Simulation summary

We ran DFT (LDA) on HgMg2Zn2SeTe4 (space group Cm, No. 8) (remark: doubtful: it includes the strain energy of another functional's geometry) and found that its ΔH_mix relative to HgZn4SeTe4 (R3m) and HgMg4SeTe4 (R3m) is 6.324 meV atom⁻¹.